Simulation summary

compound, symmetry, system, method, remark, result
Al5P3S3, Pmm2, at 300 K, r²SCAN, -, upper cut-off frequency enclosing 50% of the integrated spectral thermal conductivity κ(ω) for 100 nm grains 116 cm-1; upper cut-off frequency enclosing 90% of the integrated spectral thermal conductivity κ(ω) for 100 nm grains 229 cm-1
Ga2SrB2O7, "Cmcm, no. 63", -, r²SCAN, -, electron Fröhlich parameter αe 2.56; conduction-band polaron binding energy 137 meV; electron polaron effective mass 0.73 mₑ; hole Fröhlich coupling constant 7.90; average longitudinal optical (LO) phonon energy 51 meV
Au2Se, P4/nmm, -, r2SCAN+rVV10, -, one-dimensional rms displacement of Au atoms at 298 K 0.140 Å; one-dimensional rms displacement of Se atoms at 298 K 0.129 Å
CuBS2, I-42d, holes, PBEsol on HSE06 bands+SOC, The power factor isn't converged with the carriers' mesh of wavevectors, maximum phonon energy 86 meV